Computed values

- CH2C(C)C(C)CH2* dissociation to 2 CH2CC* on the Al/Ru termination of RuAl(110): r2SCAN+rVV10//rev-vdW-DF2 (remark: the same calculation in rev-vdW-DF2 missed its lab check; the slab's lower magnetic state isn't used) activation barrier from the adsorbed reactant 1.03 eV
- migration of the F atom from a deeper site toward the Si-terminated (011) surface of IrSi, axes b < a < c, the most weakly bound atom of an adsorbed layer of 5.1 F atoms/nm² (4 per cell), with the others left on the surface, from its most stable site 2.15 to 4.3 Å deep to that up to 2.15 Å deep: rev-vdW-DF2 + harmonic transition-state theory (remark: not checked against measurements; a whole plane shifted sideways, so it may depend on the slab's size) log10 of the rate constant in s⁻¹ (200 °C) 6.2, log10 of the rate constant in s⁻¹ (300 °C) 7.3, log10 of the rate constant in s⁻¹ (400 °C) 8.2
- amorphous phase of In-Ga-Zn-O with 1:1:4 cation stoichiometry, O atom (bonded to 2 In and 2 Zn; 2.76 Å from the defect) (the higher in coupling of 2 such) at an O vacancy holding two H (charge 0; as two H on metals; the missing O was bonded to 2 In and 2 Zn; nearest metals In at 2.0 Å, Zn at 2.1 Å, Zn at 2.2 Å, In at 2.9 Å and Ga at 3.1 Å): HSE06 on r2SCAN geometries (remark: such values missed their lab check; a learned potential made the glass; the sign means little, as η is near 1) quadrupole coupling C_Q of ¹⁷O 3.19 MHz
- amorphous In-Ga oxide (In:Ga = 2:1), In atom (bonded to 5 O; to 6 O without the defect; 3.12 Å from the defect) at two interstitial H from a split H2 (charge 0; as one H on metal and a hydroxyl; the metals nearest to either H are In at 1.7 Å, Ga at 2.5 Å, In at 2.7 Å, In at 2.8 Å and In at 3.0 Å): DFT-r2SCAN (remark: not checked against measurements; a learned potential made the glass; with the core hole its sign may differ) initial-state In 1s binding-energy shift (relative to its element's mean in the defect-free film) 0.43 eV, initial-state In 1s binding-energy shift (relative to the same atom without the defect) -0.02 eV
- bare α-quartz SiO2(0001), closed by siloxane bridges, surface O atom (bonded to 2 Si, and to Al of the adsorbate; 0.2 Å above the adsorbate-free surface's top heavy atom) beside intact adsorbed AlCl3, coverage 0.70 per nm²: r2SCAN on r2SCAN+rVV10 geometries Bader charge of O (ground state) -1.66 e, Bader charge of O (with the core hole, counting its charge) -0.96 e
- NiSi2 (nickel disilicide) in Fm-3m, randomly distributed substitutional Co on Ni sites, Ni-site fraction 36%, overall site fraction 12.1/100: DFT-PBEsol typical distance from Co to the nearest Co 3.77 Å, typical distance from Co to the nearest Ni 3.76 Å, typical distance from Co to the nearest Si 2.28 Å, typical distance from Ni to the nearest Ni 3.75 Å, typical distance from Ni to the nearest Si 2.30 Å, typical distance from Si to the nearest Si 2.64 Å
- Rh(CH2CHCH2)3* → Rh(CH2CHCH2)2* + CH2CHCH2* on Rh(111) with 1.9 CH2CHCH2/nm² preadsorbed, in-plane cell area 1.57 nm²: harmonic transition-state theory on r2SCAN+rVV10//rev-vdW-DF2 (remark: the same calculation in rev-vdW-DF2 missed its lab check on clean surfaces' barriers; the barrier may be far too high, as the path may not begin at the reactant's lowest pose; DFT didn't follow the whole path; the slab's lower magnetic state isn't used; may be too fast, as any rise to the separated fragments isn't counted) log10 of the forward rate constant in s⁻¹ (200 °C) 3.7, log10 of the forward rate constant in s⁻¹ (300 °C) 5.4, log10 of the forward rate constant in s⁻¹ (400 °C) 6.5
- N diffusion along the coincidence interface of Ru(0001) with TiN(001), surface cell ratio 16:11, misorientation 4.3°, ε1 = 3.1% and ε2 = -0.2% in TiN: DFT-PBEsol (remark: the same calculation in r2SCAN missed its lab check; an idealized interface) energy of the substitutional N above the most stable state of N there 0.05 eV, energy of the interstitial N above the most stable state of N there 0.00 eV
- amorphous HfAl2O5, one Kr atom, at one cell's lowest site, centred 2.09 Å from the nearest atom of the undisturbed glass, closest contact Kr to O 2.62 Å: r2SCAN on r2SCAN+rVV10 geometries (remark: not checked against measurements; a learned potential made the glass; bonds of the glass change) solution energy (from the free gas, negative if bound) 3.16 eV
- amorphous phase of In-Ga-Zn-O with 3:1:1 cation stoichiometry, In atom (bonded to 5 O; to 6 O without the defect; 2.58 Å from the defect) at interstitial H (charge -1; as a hydroxyl; nearest metals Zn at 2.4 Å, In at 2.6 Å, Ga at 2.6 Å, In at 2.7 Å and In at 2.9 Å): HSE06 on r2SCAN geometries (remark: such values missed their lab check, which had only other elements; a learned potential made the glass; metals trap two of the electrons, and in HSE06 such forms are almost never as stable as charge +1; includes a lasting rearrangement of the glass) quadrupole coupling C_Q of ¹¹⁵In 195 MHz
- CoSi in P213, free-standing 1.75 nm thick (100) film, 32 atomic layers, both faces Co/Si-terminated and cut 0.87 Å above the next Co/Si layer, with 5.2 H atoms/nm² adsorbed in an ordered layer on the top face: PBEsol on rescaled r2SCAN geometries (remark: not checked against measurements) adsorption energy per H atom (against ½ H2, negative if bound, without zero-point energy) -0.30 eV
- amorphous phase of In-Ga-Zn-O with 2:1:3 cation stoichiometry, O atom (bonded to 1 In, 1 Ga and 1 Zn; 3.04 Å from the defect) at an O vacancy holding one H (charge -1; as H on metal; the missing O was bonded to 2 In and 2 Zn; nearest metals Zn at 1.5 Å, In at 1.7 Å, Zn at 2.1 Å, In at 2.5 Å and In at 3.5 Å): DFT-r2SCAN (remark: not checked against measurements; a learned potential made the glass; it may ionize in a larger cell; metals trap two of the electrons, and in HSE06 such forms are almost never as stable as charge +1; without the cell's charged background, about 0.2 eV higher per unit of positive charge; with the core hole its sign may differ) initial-state O 1s binding-energy shift (relative to its element's mean in the defect-free film) 0.02 eV, initial-state O 1s binding-energy shift (relative to the same atom without the defect) -0.02 eV
- reaction MoO2I2(g) → Mo(s) + I2(g) + O2(g): ωB97M-V with measured sublimation enthalpies (remark: this method missed its lab check) reaction enthalpy at 298 K 3.91 eV
- NiAl (nickel monoaluminide) in Pm-3m, off-center F_Ni paired with off-center O_Ni, CsCl type structure, 108-site supercell, 4.70 Å apart, on lattice sites 2.86 Å apart, sharing no host neighbours, F beside 2 Al, O beside 4 Al and 1 Ni: PBEsol on rescaled r2SCAN geometries (remark: not checked against measurements; may include binding to the vacancies beside the guests; the interaction reaches far, so further shells and periodic images may matter) binding energy (positive if they attract) -0.345 eV
- one F atom on free-standing monolayer h-BN with a 21.8° tilt grain boundary of pentagons and heptagons containing B–B bonds, as landed from below on the face-asymmetric relaxed defect (upper side defined): RPBE-D3(0) on r2SCAN+rVV10 geometries net spin moment 1 μB
- Cl-substituted H/4H-SiC(000-1) (one H atop each outermost C, 6.1 H per nm² replaced), reaction H(surface) + HCl(g) → Cl(surface) + H2(g), surface area of 0.98 nm² per cell: r2SCAN+rVV10 (remark: this method missed its lab check on metals; on the hexagonally stacked one of this polytype's two terraces) mean reaction energy (from zero up to this coverage) 0.94 eV, mean reaction energy (from 3.1 per nm² up to this coverage) 1.16 eV